Simulation summary

[DFT (LDA)] Y2Ag2Te (P-6m2), on the lattice of Y2Cu2Te: N(E) within ~0.2 eV of EF = 0.537 states/eV per atom